YLa3N4 (Pm-3m, No. 221) by r²SCAN -> per-atom electron population of the occupied La(5d) states 1.5, barycentre of the filled part of the La 5d band referenced to the valence band edge E_v -1.91 eV, per-atom electron population of the occupied La(4f) states 0.2, barycentre of the filled part of the La 4f band referenced to the valence band edge E_v -1.39 eV, per-atom electron population of the occupied Y(4d) states 1.4, barycentre of the filled part of the Y 4d band referenced to the valence band edge E_v -1.84 eV
Sn2GaAu6 (C2/m, No. 12) by r²SCAN -> per-atom electron population of the occupied Sn(5s) states 1.7, Sn 5s-band center vs. E_F (occupied states) -7.07 eV, per-atom electron population of the occupied Sn(5p) states 2.5, Sn 5p-band center vs. E_F (occupied states) -3.51 eV